wurtz-stannite Cu2HgSiS4, beryllium substitutional on silicon (Be_Si), 1-in-4 replacement by hybrid DFT (HSE06) -> calculated largest gap near EF 1.680 eV, calculated E_LUMO − E_HOMO 0.000 eV
NiPtBi2O8 (space group P2/m, #10), neutral oxygen vacancy (V_O) (next to 2 Bi and 1 Pt), 24-atom supercell by DFT (r2SCAN) -> mean radial shift ⟨Δr⟩ of the defect's first neighbours (negative if inward) -0.056 angstrom, maximum change in position of a host atom 0.139 angstrom
YSc2N3(100) slab (space group Pmmn, #59), 9.7 Å thick by DFT (PBEsol) -> surface formation energy 2.51 J m⁻²
BaCuBiAs(100) slab (space group P4/nmm, #129), 4.4 Å thick by DFT (LDA) -> calculated band-gap energy 0.00 eV
LiC2HO2(010) slab (space group P-1, #2), 14.1 Å thick by DFT (LDA) (remark: doubtful: it includes the strain energy of another functional's geometry) -> surface formation energy 0.34 J m⁻²
Pd5Al6 (space group C2/m, #12), zinc substitutional on aluminum (Zn_Al) (12-fold site), 1-in-30 replacement by DFT (r2SCAN) -> unit cell dimension a 7.440 angstrom, cell parameter along the b axis 12.63 angstrom, c-axis lattice parameter 4.253 angstrom, average distance from the dopant site to its 12 nearest neighbors 2.817 angstrom, relative change in mean atomic volume -0.118 %
W2Mo3S9Se, neutral sulfur vacancy (V_S) (site 8 of 9) in a sheet, 30-atom supercell by DFT (PBEsol) -> calculated largest gap near EF 0.990 eV, calculated E_LUMO − E_HOMO 0.990 eV
CsK2OsO4 (space group I-4m2, #119) by MACE-MPA-0 (machine-learned potential) -> ΔEf -1.49 eV/atom
SrCa2Al(110) slab (space group P4/mmm, #123), 8.0 Å thick by DFT (PBEsol) -> density of states within about 0.2 eV of the Fermi energy 1.026 states/eV per atom
InAl2P2Sb(100) slab (space group I-4m2, #119), 6.2 Å thick by mBEEF -> calculated band-gap energy 0.35 eV
Pd3Al (space group P4/mbm, #127), neutral aluminum vacancy (V_Al), 32-atom supercell by DFT (r2SCAN) -> mean radial shift ⟨Δr⟩ of the defect's first neighbours (negative if inward) -0.030 angstrom, maximum change in position of a host atom 0.108 angstrom
Cu2AlBS4 (space group I-4), (100) surface, 12.7 Å film by DFT (PBEsol) (remark: doubtful: the cells may differ in a second way, such as a distortion that only some of them made, so their differences needn't come from the stated change) -> calculated minimum direct band gap 1.156 eV
Ba3Sc2WO9 (space group P-3m1, #164), neutral hydrogen interstitial (H_i), 30-atom supercell by DFT (PBEsol) -> calculated largest gap near EF 2.497 eV, calculated E_LUMO − E_HOMO 0.000 eV
TaCo2Al (space group Fm-3m), Ca substituting for Ta, 1 in 8 by DFT (r2SCAN) -> unit cell dimension a 5.945 angstrom, average distance from the dopant site to its 8 nearest neighbors 2.696 angstrom, relative change in mean atomic volume 1.219 %
Pd2CuIn(100) slab (space group I4/mmm, #139), 4.1 Å thick by vdW-DF3-opt1 (remark: doubtful) -> density of states within about 0.2 eV of the Fermi energy 0.400 states/eV per atom
MgCd2Zn3S6 (space group P31m, #157) by hybrid DFT (HSE06) -> average volume per atom 22.2 A^3/atom